crystal; symmetry; case; method; remark; result
PtTaSe3Te; Cm; 2D slab, layer count 4; r2SCAN+SOC; -; N(E) within ~0.2 eV of E_F 0.555 states/eV per atom
PuOCl (plutonium oxychloride); P4/nmm; (100) surface, 3.9 Å slab; PBEsol; doubtful; "N(E) within ~0.2 eV of E_F 1.754 states/eV per atom; spin polarisation of the electronic states near the Fermi level 100 %"
(11-20) Ni2CoFe surface; P-3m1; 3.7 Å slab; r²SCAN; -; "N(E) within ~0.2 eV of E_F 0.900 states/eV per atom; spin polarisation of the electronic states near the Fermi level -67.14 %; maximum local spin moment 3.174 μ_B"
NbW4Mo5; P4/mmm; -; HSE06; -; N(E) within ~0.2 eV of E_F 0.475 states/eV per atom
(111) IrMn3 surface; Pm-3m; 8.2 Å slab; HISS; doubtful: the run may have ended in a false, metastable or unconverged electronic or spin state; "N(E) within ~0.2 eV of E_F 0.316 states/eV per atom; spin polarisation of the electronic states near the Fermi level 2.75 %; maximum local spin moment 4.006 μ_B"
IrNiO4; P2/c; (001) surface, 10.0 Å film; PBEsol; -; "N(E) within ~0.2 eV of E_F 0.682 states/eV per atom; spin polarisation of the electronic states near the Fermi level -7.30 %; maximum local spin moment 0.346 μ_B"
WZr2Ge2; P4/mbm; -; TASK; -; N(E) within ~0.2 eV of E_F 0.257 states/eV per atom
Sc3Cu2Al; P4/mmm; (101) surface, 12.3 Å film; vdW-DF3-opt2; -; N(E) within ~0.2 eV of E_F 0.898 states/eV per atom
(10-11) corundum-type vanadium sesquioxide surface; -; 7.9 Å slab; r²SCAN; doubtful; "N(E) within ~0.2 eV of E_F 0.432 states/eV per atom; spin polarisation of the electronic states near the Fermi level 51.91 %; maximum local spin moment 1.736 μ_B"
(10-11) Sn4CuCo2 surface; R-3m; 10.5 Å slab; vdW-DF-C09; -; N(E) within ~0.2 eV of E_F 0.847 states/eV per atom
V3Ag2; I4/mmm; (110) surface, 6.4 Å film; r²SCAN; -; N(E) within ~0.2 eV of E_F 0.742 states/eV per atom
(11-20) Al3Rh surface; P63/mmc; 10.6 Å slab; PBEsol; -; N(E) within ~0.2 eV of E_F 0.303 states/eV per atom
NiPt3W; -; (010) thin film, thickness ≈ 14 Å, indices referred to the ordered cell, Pd substituted for the outermost Pt; r²SCAN; -; N(E) within ~0.2 eV of E_F 0.759 states/eV per atom
(001) Zr5Te4 surface; I4/m; 5.7 Å slab; HISS; -; N(E) within ~0.2 eV of E_F 0.614 states/eV per atom
Zr5C4N; Immm; -; r2SCAN+D3(BJ)-ATM; -; N(E) within ~0.2 eV of E_F 0.156 states/eV per atom
(101) Al3NiRh2 surface; P4/mmm; 11.2 Å slab; OFR2; -; N(E) within ~0.2 eV of E_F 0.548 states/eV per atom